1. BaLaFe2O6 [Fm-3m]: DFT-PBE (remark: doubtful: it includes the strain energy of another functional's geometry) energy of mixing ΔE_mix (reference states: BaFeO3 and LaFeO3, both in space group Pm-3m) -30.59 meV atom⁻¹